First-principles data

Calculations on the elementary step CCCCC* + * → CCC* + C2* on Ru(0001) with harmonic transition-state theory on rev-vdW-DF2 (remark: this method missed its lab check on barriers; the barrier may be too low, as DFT didn't follow the whole path) yield a log10 of the rate constant of the forward reaction in s⁻¹ at 200 °C of 0.2, a log10 of the rate constant of the forward reaction in s⁻¹ at 300 °C of 2.4, a log10 of the rate constant of the forward reaction in s⁻¹ at 400 °C of 3.9 and a log10 of the site-normalized backward rate constant in s⁻¹ at unit coverages, 300 °C of 1.3. Calculations on the reaction SiH* → H* + Si* on Si-terminated hexagonal MoSi2(10-11) with harmonic transition-state theory on RPBE//rev-vdW-DF2 yield a log10 of the rate constant of the forward reaction in s⁻¹ at 200 °C of 6.9, a log10 of the rate constant of the forward reaction in s⁻¹ at 300 °C of 8.0, a log10 of the rate constant of the forward reaction in s⁻¹ at 400 °C of 8.8 and a log10 of the site-normalized backward rate constant in s⁻¹ at unit coverages, 300 °C of 6.9. Calculations on the reaction HCO* → CH* + O* on Ir(111) precovered with 7.8 O per nm² (1.03 nm² cell) with harmonic transition-state theory on r²SCAN+rVV10//rev-vdW-DF2 (remark: the same calculation in rev-vdW-DF2 missed its lab check on clean surfaces' barriers) yield a log10 of the rate constant of the forward reaction in s⁻¹ at 200 °C of -7.2, a log10 of the rate constant of the forward reaction in s⁻¹ at 300 °C of -3.6, a log10 of the rate constant of the forward reaction in s⁻¹ at 400 °C of -1.1 and a log10 of the site-normalized backward rate constant in s⁻¹ at unit coverages, 300 °C of 3.5. With harmonic transition-state theory on rev-vdW-DF2, we obtain for SiBr<sub>3</sub>(ads) → SiBr<sub>2</sub>(ads) + Br(ads) on the Mo(110) surface (remark: this method missed its lab check on barriers; the saddle is mainly another motion than the bond's breaking; further bonds break past the saddle) a log10 of the rate constant of the forward reaction in s⁻¹ at 200 °C of 12.0, a log10 of the rate constant of the forward reaction in s⁻¹ at 300 °C of 12.1, a log10 of the rate constant of the forward reaction in s⁻¹ at 400 °C of 12.1 and a log10 of the site-normalized backward rate constant in s⁻¹ at unit coverages, 300 °C of -4.4. Calculations on CHCO(ads) → CHC(ads) + O(ads) on the Rh(211) surface with harmonic transition-state theory on optB88-vdW//rev-vdW-DF2 (remark: the same calculation in rev-vdW-DF2 missed its lab check on barriers) yield a log10 of the rate constant of the forward reaction in s⁻¹ at 200 °C of -2.0, a log10 of the rate constant of the forward reaction in s⁻¹ at 300 °C of 0.7, a log10 of the rate constant of the forward reaction in s⁻¹ at 400 °C of 2.5 and a log10 of the site-normalized backward rate constant in s⁻¹ at unit coverages, 300 °C of -2.5. With harmonic transition-state theory on r²SCAN+rVV10//rev-vdW-DF2, we obtain for surface decomposition of CH<sub>3</sub>CC* to CH<sub>2</sub>CC* + H* on the Si termination of NiSi<sub>2</sub>(111) (remark: the same calculation in rev-vdW-DF2 missed its lab check on barriers) a log10 of the rate constant of the forward reaction in s⁻¹ at 200 °C of -0.8, a log10 of the rate constant of the forward reaction in s⁻¹ at 300 °C of 1.5, a log10 of the rate constant of the forward reaction in s⁻¹ at 400 °C of 3.1 and a log10 of the site-normalized backward rate constant in s⁻¹ at unit coverages, 300 °C of 1.5. With harmonic transition-state theory on r²SCAN+rVV10//rev-vdW-DF2, we obtain for surface decomposition of AlH<sub>2</sub>Cl* to AlHCl* + H* on the Al termination of Al<sub>3</sub>Ti(110) (remark: the same calculation in rev-vdW-DF2 missed its lab check on barriers) a log10 of the rate constant of the forward reaction in s⁻¹ at 200 °C of 9.4, a log10 of the rate constant of the forward reaction in s⁻¹ at 300 °C of 10.1, a log10 of the rate constant of the forward reaction in s⁻¹ at 400 °C of 10.6, a log10 of the site-normalized backward rate constant in s⁻¹ at unit coverages, 300 °C of 10.3 and a base-10 logarithm of the reactive sticking coefficient at 300 °C of 0.0.